Simulation summary

formula & space group & theory & result \\
\hline
Ba$_4$ZnCd & Cmmm & r2SCAN+SOC & average volume per atom 45.7 Å^3/atom \\
MnPbO$_3$ & R-3 & r2SCAN meta-GGA & theoretical density 6.528 g/cc; mean nearest-neighbour distance 1.953 Å; unit-cell parameter a 4.996 Å; lattice constant c 21.90 Å; mean distance d$_{avg}$ of the 6 nearest atoms from the Pb site 2.778 Å \\